| crystal | symmetry | functional | remark | formation energy from the elements [eV/atom] |
|---|---|---|---|---|
| tetragonal BaYTi2O6 | P4/mmm, No. 123 | DFT-LDA | doubtful: it includes the strain energy of another functional's geometry | -3.5 |
| hexagonal UPdSb | P63/mmc, No. 194 | HSE06 hybrid DFT | doubtful: it includes the strain energy of another functional's geometry | -0.8 |
| CoPdSi4 | R-3m | RPA@r2SCAN | - | -0.2 |
| monoclinic Cs2MgI4 | P21/m, No. 11 | DFT (PBEsol) | - | -1.5 |